compound & case & functional & remark & shortest distance from the molecule's Hf to an inhibitor's C [Å] & height of the precursor's Hf above the undisturbed layer's top heavy atom [Å] & net Bader charge of the adsorbed molecule [e] \\
\hline
hydroxylated hexagonal La2O3(0001), with 10.0 OH per nm² & HfCl4 adsorbed on a full inhibitor layer of aniline (bound by aniline + OH* → C6H6N* + H2O; 3.3 per nm²), 1.20 nm² cell & r2SCAN+rVV10 & the slab has a lower form; the surface has many forms, and lower ones may exist & 2.54 & -0.7 & -0.26 \\
bare Pt(111) & HfCl4 adsorbed on a full inhibitor layer of pyridine (bound by pyridine → C5H4N* + ½ H2; 4.2 per nm²), less one molecule per cell,, 1.67 nm² cell & r2SCAN+rVV10 & it binds more strongly between the inhibitors & 2.64 & 1.1 & -0.15 \\